{"compound": "dihafnium nitride (Hf2N)", "space_group": "I41/amd, tetragonal", "method": "LDA (VWN)", "calculated bandgap energy [eV]": 0.00}
{"compound": "AsSe2", "space_group": "R-3m, rhombohedral", "method": "LDA", "formation enthalpy [eV atom⁻¹]": -0.03}
{"compound": "NbCo", "space_group": "R-3m", "method": "HSE06", "formation enthalpy [eV atom⁻¹]": 0.14}
{"compound": "CrSnO2", "space_group": "P63/mmc", "system": "spins 90° spiral", "method": "LDA", "maximum atom-resolved spin moment [μ_B]": 2.779, "E − E(FM start) [meV per Cr atom]": 0.675}
{"compound": "Mo2TiSe3Te3", "space_group": "Cm, monoclinic", "method": "HSE06", "electronic DOS in a window of about ±0.2 eV centered on the Fermi energy [states/eV per atom]": 0.190}
{"compound": "Hf11Ru", "space_group": "Immm", "system": "-3.6% biaxial strain in the (010) plane, other dimensions held", "method": "MACE-MPA-0 (machine-learned potential)", "strain energy per atom [meV atom⁻¹]": 46.93, "average in-plane stress (tensile positive) [GPa]": -10.25}
{"compound": "Hg3ZnS2Se2", "space_group": "Cmm2, orthorhombic", "system": "-3% uniaxial strain along [100], other dimensions held", "method": "Stillinger-Weber (force field)", "strain energy per atom [meV atom⁻¹]": 6.613, "axial stress under uniaxial loading (tensile positive) [GPa]": -2.670}
{"compound": "Ti2IrPtNi2Ga2", "space_group": "P-4m2", "method": "PET-OMat-S (machine-learned potential)", "lowest q = 0 optical phonon frequency ν_opt (minus sign if imaginary) [cm⁻¹]": -64.70}